rhombohedral SnFe3 (R-3m) / r²SCAN / formation energy per atom: 0.07 eV per atom